{"formula": "3C-SiC", "sg": "F-43m", "case": "+4.5% biaxial strain in the (111) plane", "xc": "PET-OMat-S (machine-learned potential)", "elastic strain energy [meV/atom]": 65.89, "mean in-plane normal stress in the tension-positive convention [GPa]": 20.43}
{"formula": "MgZnO2", "sg": "I4_1/amd", "case": "-2.4% strain applied along the [001] axis", "xc": "WC", "elastic strain energy [meV/atom]": 3.664, "uniaxial stress (tension positive) [GPa]": -5.442}